Calculated properties

tetragonal Ru2ZnO6 [P4_2/mnm, tetragonal], (100)-oriented surface, thickness t = 9.1 Å by PBEsol -> work function 6.30 eV
IrPt2, (10-10) film, about 12 Å thick ({211} on the underlying cubic axes), with Pd for the outermost Pt by r2SCAN -> work function 5.05 eV
tetragonal MnPt4Ni5 [P4/m, tetragonal], (110)-oriented surface, thickness t = 8.4 Å by EV93 -> work function 4.21 eV
trigonal Au2Cu2Sn3Bi [P3m1, trigonal], (11-20)-oriented surface, thickness t = 10.7 Å by HSE06 -> work function 4.33 eV
Sc3Ta2NbC6, film, in (010) orientation,, ~14 Å thick ({11-20} of the parent hexagonal lattice), outermost Sc replaced by Hf by PBEsol -> work function 4.02 eV
BaRu2As2, (101) film, about 8 Å thick (on the ordered crystal's own axes), with P for the outermost As by r2SCAN -> work function 3.96 eV
trigonal SrOs2O6 [P-31m, trigonal], (10-11)-oriented surface, thickness t = 10.2 Å by vdW-DF3-opt2 -> work function 4.67 eV
BiTeSe4 [P-1], sheet, 3 layers by r²SCAN+D3(BJ) -> work function 5.82 eV
tetragonal VCo2Ga3 [P4/mmm, tetragonal], (110)-oriented surface, thickness t = 3.9 Å by PBEsol -> work function 4.57 eV
MgPt2In [I4/mmm], (100) surface, 6.2 Å film by HSE06 -> work function 4.10 eV
Hf2IrSi2, film, in (100) orientation,, thickness: approx. 8 Å, indexing: ordered cell, substitution: Ni for outermost Ir by PBEsol -> work function 4.13 eV
FePt4Pd, film, in (101) orientation,, ≈11 Å thick, Pt → Co substitution at the outermost Pt sites by r2SCAN -> work function 4.38 eV